{"compound": "NbTiN", "space_group": "P4/nmm", "method": "AM05", "density of states within about 0.2 eV of the Fermi level [states/eV per atom]": 0.403}
{"compound": "Nb₃Sb₂", "space_group": "R3̄m", "system": "at 2 GPa", "method": "DFT-LDA", "density of states within about 0.2 eV of the Fermi level [states/eV per atom]": 0.699}
{"compound": "Nb₂MoTe₆", "space_group": "C2/m", "system": "+1% (100) biaxial strain", "method": "OFR2", "remark": "doubtful", "density of states within about 0.2 eV of the Fermi level [states/eV per atom]": 0.328}
{"compound": "MgAlBr6", "space_group": "Fm-3m", "method": "DFT (PBEsol)", "density of states within about 0.2 eV of the Fermi level [states/eV per atom]": 0.721}
{"compound": "rock-salt HgS", "space_group": "Fm-3m", "method": "DFT-LDA", "density of states within about 0.2 eV of the Fermi level [states/eV per atom]": 0.418, "mean Fermi velocity [10⁵ m/s]": 5.620, "energy relative to the P3221 structure [meV/atom]": 38.99}
{"compound": "NbCoCu₄", "space_group": "F4̄3m", "system": "lattice parameters set to NbIrCu₄ values", "method": "HSE06 hybrid DFT", "density of states within about 0.2 eV of the Fermi level [states/eV per atom]": 0.402, "spin polarisation near the Fermi level [%]": 27.50, "largest spin moment on one atom [μB]": 2.074}
{"compound": "Ru3GaGe2", "space_group": "P6/mmm", "method": "r2SCAN meta-GGA", "remark": "doubtful", "density of states within about 0.2 eV of the Fermi level [states/eV per atom]": 1.087}
{"compound": "Sr₂Rh₂Pd", "space_group": "Immm", "method": "DFT (PBEsol)", "density of states within about 0.2 eV of the Fermi level [states/eV per atom]": 0.707}
{"compound": "Mg₄RhAu", "space_group": "Cmmm", "method": "WC", "density of states within about 0.2 eV of the Fermi level [states/eV per atom]": 0.403}
{"compound": "NbW₂S₃Te₂Se", "space_group": "Cm", "method": "OFR2", "density of states within about 0.2 eV of the Fermi level [states/eV per atom]": 0.367}
{"compound": "titanium diselenide (TiSe₂)", "space_group": "P6₃mc", "system": "+0.8% (0001) biaxial strain", "method": "DFT-LDA", "remark": "doubtful: the average over energy may be far from the value at the Fermi level itself, and can even change the other way", "density of states within about 0.2 eV of the Fermi level [states/eV per atom]": 0.353}
{"compound": "CrMo₂Si₂C₅", "space_group": "P3m1", "method": "MVS", "density of states within about 0.2 eV of the Fermi level [states/eV per atom]": 0.338}
{"compound": "ordered Ta₂In₀.₅Ga₀.₅", "space_group": "C2/m", "method": "DFT-LDA", "density of states within about 0.2 eV of the Fermi level [states/eV per atom]": 0.827}
{"compound": "Ti₂W₅", "space_group": "C2/m", "system": "-1.6% uniaxial deformation along [010]", "method": "r2SCAN meta-GGA", "density of states within about 0.2 eV of the Fermi level [states/eV per atom]": 0.774, "energy relative to the unstrained cell [meV/atom]": 4.056, "uniaxial stress, positive in tension [GPa]": -4.853}
{"compound": "delta-Al₃Ni₂", "space_group": "P3̄m1", "system": "[11̄00]–[0001] shear strain: +0.75%", "method": "r2SCAN meta-GGA", "density of states within about 0.2 eV of the Fermi level [states/eV per atom]": 0.237, "energy relative to the unstrained cell [meV/atom]": 0.228, "shear stress [GPa]": 0.741}
{"compound": "Ta2Mn3Al", "space_group": "Cmmm", "system": "-2.4% biaxial strain in the (001) plane", "method": "r2SCAN meta-GGA", "density of states within about 0.2 eV of the Fermi level [states/eV per atom]": 0.469, "spin polarisation near the Fermi level [%]": -79.85, "largest spin moment on one atom [μB]": 0.999}
{"compound": "Sr₂PtAl", "space_group": "R3m", "system": "ε_biax = +2.4% in the (0001) plane, all other strains zero", "method": "DFT (PBEsol)", "density of states within about 0.2 eV of the Fermi level [states/eV per atom]": 0.835, "mean Fermi velocity [10⁵ m/s]": 4.158, "energy relative to the unstrained cell [meV/atom]": 9.645, "mean in-plane stress, positive in tension [GPa]": 1.837}
{"compound": "Ti₂AuNiCu₂In₂", "space_group": "P4̄m2", "system": "lattice parameters set to Zr₂AuNiCu₂In₂ values", "method": "DFT (PBEsol)", "density of states within about 0.2 eV of the Fermi level [states/eV per atom]": 0.364}
{"compound": "Gd2Cu2In", "space_group": "P4/mbm", "method": "DFT (PBEsol)", "density of states within about 0.2 eV of the Fermi level [states/eV per atom]": 0.769, "shear modulus (Hill average) [GPa]": 32.74, "Young's modulus (Hill average) [GPa]": 85.87, "elastic constant C11 [GPa]": 111.1, "elastic constant C12 [GPa]": 54.98, "elastic constant C13 [GPa]": 63.71}
{"compound": "Rh₃Li₂", "space_group": "R3̄m", "method": "optPBE-vdW", "density of states within about 0.2 eV of the Fermi level [states/eV per atom]": 0.991}
{"compound": "CaAuIn₃", "space_group": "I4mm", "method": "DFT-LDA", "density of states within about 0.2 eV of the Fermi level [states/eV per atom]": 0.347}
{"compound": "Nb₂GeSe₂", "space_group": "R3̄m", "system": "-3.6% uniaxial deformation along [11̄00]", "method": "r2SCAN+rVV10", "remark": "doubtful: the average over energy may be far from the value at the Fermi level itself, and can even change the other way", "density of states within about 0.2 eV of the Fermi level [states/eV per atom]": 0.506}
{"compound": "Ti₂IrAl₅", "space_group": "C2/m", "method": "v2-sregTM", "density of states within about 0.2 eV of the Fermi level [states/eV per atom]": 0.517}
{"compound": "Cu₅Hg₂Al", "space_group": "I4/mmm", "method": "HSE06 hybrid DFT", "density of states within about 0.2 eV of the Fermi level [states/eV per atom]": 0.230}
{"compound": "Pd₂AuIn", "space_group": "P4/mmm", "method": "WC", "density of states within about 0.2 eV of the Fermi level [states/eV per atom]": 0.178, "mean Fermi velocity [10⁵ m/s]": 6.119, "shear modulus (Hill average) [GPa]": 59.93, "Young's modulus (Hill average) [GPa]": 160.3, "elastic constant C11 [GPa]": 221.9, "elastic constant C12 [GPa]": 123.8}
{"compound": "TiAl3-type Pd₃In", "space_group": "I4/mmm", "system": "-3% (001) biaxial strain", "method": "DFT-LDA", "density of states within about 0.2 eV of the Fermi level [states/eV per atom]": 0.565, "mean Fermi velocity [10⁵ m/s]": 5.205}
{"compound": "NbCr3C4", "space_group": "Fmm2", "method": "DFT (PBEsol)", "density of states within about 0.2 eV of the Fermi level [states/eV per atom]": 0.426}
{"compound": "BaPd₂AsSb", "space_group": "I4/mmm", "system": "[001]–[110] shear strain: +2.25%", "method": "DFT (PBEsol)", "density of states within about 0.2 eV of the Fermi level [states/eV per atom]": 0.462, "energy relative to the unstrained cell [meV/atom]": 1.575, "shear stress [GPa]": 1.004}
{"compound": "MnPd6In", "space_group": "P4/mmm", "method": "MS-B86bl", "density of states within about 0.2 eV of the Fermi level [states/eV per atom]": 0.834, "spin polarisation near the Fermi level [%]": -8.05, "largest spin moment on one atom [μB]": 4.028}
{"compound": "Nb₂CuCS₂", "space_group": "P3m1", "method": "OFR2", "density of states within about 0.2 eV of the Fermi level [states/eV per atom]": 0.281}
{"compound": "WSnPtS₆", "space_group": "P3m1", "system": "lattice parameters set to VSnPtS₆ values", "method": "TASK", "density of states within about 0.2 eV of the Fermi level [states/eV per atom]": 0.165}
{"compound": "Y₂AuIr", "space_group": "Fm3̄m", "method": "rev-vdW-DF2", "density of states within about 0.2 eV of the Fermi level [states/eV per atom]": 0.536, "mean Fermi velocity [10⁵ m/s]": 6.553}